Simulation summary

An O atom (bonded to 1 In, 1 Ga and 1 Zn at 1.84 to 2.11 Å) in amorphous multicomponent oxide with In, Ga and Zn cations in a mole ratio of 2:1:2 (defect-free, quenched sample 5) was studied in r2SCAN with semicore states (remark: such values missed their lab check; a learned potential made the glass), where its ¹⁷O QCC (C_Q) equals 5.56 MHz.